{"compound": "Mo-doped α-Ga2O3 (R-3c) with 6.25% of the Ga sites substituted (2.6×10²¹ cm⁻³)", "system": "periodic array of neutral dopants, at the undoped r2SCAN lattice, no spin-orbit coupling", "method": "LAK on r2SCAN geometries", "remark": "not checked against measurements", "mean energy of the majority-spin Mo d level in the conduction band (above the valence band edge) [eV]": 7.12, "bottom of the majority-spin Mo d level in the conduction band (above the valence band edge) [eV]": 6.81, "top of the majority-spin Mo d level in the conduction band (above the valence band edge) [eV]": 7.55, "filling of the majority-spin Mo d level in the conduction band [%]": 0.0, "share on Mo of the majority-spin Mo d level in the conduction band [%]": 45}